With DFT (PBE), we obtain for orthorhombic Be₂MgRb₂S₄ (#21) a formation energy of -1.2 eV per atom.
With r2SCAN meta-GGA, we obtain for rhombohedral Ag₄Y₄O₉ (#160) a formation energy of -2.3 eV per atom.
Calculations on rhombohedral WMn₃O₆ (#148) with r2SCAN+U yield a formation energy of -2.1 eV per atom.
With r2SCAN+D4, we obtain for triclinic BTeOF₇ (#2) a formation energy of -2.4 eV per atom.
Calculations on cubic WSnO₄ (#198) with r2SCANh yield a formation energy of -2.0 eV per atom. Experimentally, WSnO4 (phase not stated) has a formation enthalpy of -1163 kJ/mol, or -2.009 eV/atom (298 K).
Calculations on rhombohedral GeVO₃ (#148) with r2SCAN+U yield a formation energy of -2.0 eV per atom.
With DFT (PBE), we obtain for MgCo2Ni2B4 (P-4m2) a formation energy of -0.3 eV per atom.
Calculations on chalcopyrite MgSiP₂ with r2SCAN meta-GGA yield a formation energy of -0.5 eV per atom.
Calculations on orthorhombic Ni₂AgKF₆ (#31) with r2SCAN+U yield a formation energy of -2.3 eV per atom.
With r2SCAN meta-GGA, we obtain for GdMg6Ag (Fm-3m) a formation energy of 0.0 eV per atom.
Calculations on orthorhombic ScCN₂Cl (#65) with r2SCAN meta-GGA yield a formation energy of -1.2 eV per atom.
With DFT (PBE), we obtain for orthorhombic KBBr₄ (#63) a formation energy of -0.9 eV per atom.
Calculations on monoclinic Sr₂LuO₅B (#6) with HSE06 hybrid DFT yield a formation energy of -3.0 eV per atom.
With r2SCAN meta-GGA, we obtain for cubic SnMg₂Li (#225) a formation energy of -0.2 eV per atom.
With r2SCAN meta-GGA, we obtain for rhombohedral AlCa₂SbO₆ (#148) a formation energy of -2.8 eV per atom.
Calculations on ZnMn4O8 (Cm) with r2SCAN+U yield a formation energy of -1.9 eV per atom.